{"formula": "Bi2CoTiO6", "sg": "Pm", "xc": "r²SCAN+U", "magnitude of m_s(Co) with SOC [Bohr magnetons]": 2.51}
{"formula": "Tl₄FeCl₆", "sg": "Cc", "xc": "r²SCAN+U+rVV10", "magnitude of m_s(Fe) with SOC [Bohr magnetons]": 3.47}
{"formula": "OsC₆N₄H₈Cl₄", "sg": "P-1", "xc": "r²SCAN+rVV10", "magnitude of m_s(Os) with SOC [Bohr magnetons]": 0.89}
{"formula": "Ba₂PaO₄", "sg": "Pbam", "xc": "DFT (r2SCAN)", "magnitude of m_s(Pa) with SOC [Bohr magnetons]": 0.20, "total spin moment (SOC included) [μB per formula unit]": 0.98}
{"formula": "TlNpCl₆", "sg": "P-31c", "xc": "r²SCAN+rVV10", "magnitude of m_s(Np) with SOC [Bohr magnetons]": 1.95, "total spin moment (SOC included) [μB per formula unit]": 1.84}
{"formula": "Gd₂TeO₆", "sg": "P2₁2₁2₁", "xc": "DFT (r2SCAN)", "magnitude of m_s(Gd) with SOC [Bohr magnetons]": 6.83}
{"formula": "TlCuPdF5", "sg": "Imma", "xc": "DFT (r2SCAN)", "magnitude of m_s(Cu) with SOC [Bohr magnetons]": 0.75}
{"formula": "Gd₃Mg₂Au₃Al", "sg": "Amm2", "xc": "DFT (r2SCAN)", "magnitude of m_s(Gd) with SOC [Bohr magnetons]": 7.15}
{"formula": "WMo14Cr", "sg": "P4/mmm", "xc": "DFT (r2SCAN)", "magnitude of m_s(Mo) with SOC [Bohr magnetons]": 0.14, "magnitude of m_s(Cr) with SOC [Bohr magnetons]": 1.15, "total spin moment (SOC included) [μB per formula unit]": 0.57}
{"formula": "Ni₃Pt₄Sb", "sg": "I4/mmm", "xc": "DFT (r2SCAN)", "magnitude of m_s(Pt) with SOC [Bohr magnetons]": 0.19, "total spin moment (SOC included) [μB per formula unit]": 2.97}
{"formula": "ZrAuAl", "sg": "Pnma", "xc": "DFT (r2SCAN)", "magnitude of m_s(Zr) with SOC [Bohr magnetons]": 0.28, "total spin moment (SOC included) [μB per formula unit]": 0.51}
{"formula": "RbCoPu₂S₄", "sg": "Cmcm", "xc": "DFT (r2SCAN)", "magnitude of m_s(Co) with SOC [Bohr magnetons]": 1.90, "magnitude of m_s(Pu) with SOC [Bohr magnetons]": 4.58}
{"formula": "MnPd6Sb", "sg": "P4/mmm", "xc": "DFT (r2SCAN)", "magnitude of m_s(Mn) with SOC [Bohr magnetons]": 4.26}
{"formula": "Fe6Ni5Ir", "sg": "Cmmm", "xc": "DFT (r2SCAN)", "magnitude of m_s(Fe) with SOC [Bohr magnetons]": 3.00, "magnitude of m_s(Ni) with SOC [Bohr magnetons]": 0.79, "magnitude of m_s(Ir) with SOC [Bohr magnetons]": 0.55, "total spin moment (SOC included) [μB per formula unit]": 21.46}
{"formula": "AuPu(PO₄)₂", "sg": "C2/m", "xc": "DFT (r2SCAN)", "magnitude of m_s(Au) with SOC [Bohr magnetons]": 0.26, "magnitude of m_s(Pu) with SOC [Bohr magnetons]": 3.32, "total spin moment (SOC included) [μB per formula unit]": 2.91}
{"formula": "Y₅Ge₂Bi", "sg": "I4/mcm", "xc": "DFT (r2SCAN)", "magnitude of m_s(Y) with SOC [Bohr magnetons]": 0.16, "total spin moment (SOC included) [μB per formula unit]": 1.97}
{"formula": "Fe₂RhPt₆", "sg": "C2/m", "xc": "DFT (r2SCAN)", "magnitude of m_s(Fe) with SOC [Bohr magnetons]": 3.38, "magnitude of m_s(Rh) with SOC [Bohr magnetons]": 0.60, "magnitude of m_s(Pt) with SOC [Bohr magnetons]": 0.33, "total spin moment (SOC included) [μB per formula unit]": 9.03}
{"formula": "Pu₂H₄Se", "sg": "R-3m", "xc": "DFT (r2SCAN)", "magnitude of m_s(Pu) with SOC [Bohr magnetons]": 4.06}
{"formula": "Cs₃PaNp₂S₆", "sg": "C2/m", "xc": "r²SCAN+rVV10", "magnitude of m_s(Pa) with SOC [Bohr magnetons]": 0.98, "magnitude of m_s(Np) with SOC [Bohr magnetons]": 3.55}
{"formula": "Tl₂VCl₅", "sg": "P4/mmm", "xc": "r²SCAN+U+rVV10", "magnitude of m_s(V) with SOC [Bohr magnetons]": 1.74}
{"formula": "Ba₂YPuS₆", "sg": "P2₁/c", "xc": "r²SCAN+rVV10", "magnitude of m_s(Pu) with SOC [Bohr magnetons]": 3.18}
{"formula": "NaY2US6", "sg": "R3", "xc": "r²SCAN+rVV10", "magnitude of m_s(U) with SOC [Bohr magnetons]": 1.08, "total spin moment (SOC included) [μB per formula unit]": 0.93}
{"formula": "KNa2PuBr6", "sg": "R3", "xc": "r²SCAN+rVV10", "magnitude of m_s(Pu) with SOC [Bohr magnetons]": 4.64, "total spin moment (SOC included) [μB per formula unit]": 4.86}
{"formula": "Na₂NpPuN₄", "sg": "P2/m", "xc": "DFT (r2SCAN)", "magnitude of m_s(Np) with SOC [Bohr magnetons]": 1.22, "magnitude of m_s(Pu) with SOC [Bohr magnetons]": 3.36, "magnitude of m_s(N) with SOC [Bohr magnetons]": 0.14, "total spin moment (SOC included) [μB per formula unit]": 4.76}
{"formula": "SnVF₄", "sg": "Cmmm", "xc": "r²SCAN+U", "magnitude of m_s(V) with SOC [Bohr magnetons]": 2.26, "total spin moment (SOC included) [μB per formula unit]": 3.00}
{"formula": "YbCu₂Mo₃O₁₂", "sg": "P2₁/m", "xc": "r²SCAN+U", "magnitude of m_s(Yb) with SOC [Bohr magnetons]": 0.66, "magnitude of m_s(Cu) with SOC [Bohr magnetons]": 0.49, "total spin moment (SOC included) [μB per formula unit]": 1.90}
{"formula": "VCrPt3", "sg": "C2/c", "xc": "DFT (r2SCAN)", "magnitude of m_s(V) with SOC [Bohr magnetons]": 1.49, "magnitude of m_s(Cr) with SOC [Bohr magnetons]": 2.97}
{"formula": "U₂Pu₃NbN₆", "sg": "C2/m", "xc": "DFT (r2SCAN)", "magnitude of m_s(U) with SOC [Bohr magnetons]": 0.63, "magnitude of m_s(Pu) with SOC [Bohr magnetons]": 4.19, "magnitude of m_s(Nb) with SOC [Bohr magnetons]": 0.34, "total spin moment (SOC included) [μB per formula unit]": 12.80}
{"formula": "Ba₃NiIr₂O₉", "sg": "P6₃/mmc", "xc": "r²SCAN+U", "magnitude of m_s(Ni) with SOC [Bohr magnetons]": 1.74, "magnitude of m_s(Ir) with SOC [Bohr magnetons]": 0.76, "magnitude of m_s(O) with SOC [Bohr magnetons]": 0.17, "total spin moment (SOC included) [μB per formula unit]": 5.67}
{"formula": "Ni₂Co₃Te₃O₁₆", "sg": "Cm", "xc": "r²SCAN+U", "magnitude of m_s(Ni) with SOC [Bohr magnetons]": 1.67, "total spin moment (SOC included) [μB per formula unit]": 5.00}
{"formula": "CsNiPu₂S₄", "sg": "Cmcm", "xc": "DFT (r2SCAN)", "magnitude of m_s(Ni) with SOC [Bohr magnetons]": 0.84, "magnitude of m_s(Pu) with SOC [Bohr magnetons]": 4.53, "total spin moment (SOC included) [μB per formula unit]": 8.72}
{"formula": "Tl₂BaRuF₈", "sg": "P2/m", "xc": "DFT (r2SCAN)", "magnitude of m_s(Ru) with SOC [Bohr magnetons]": 1.13}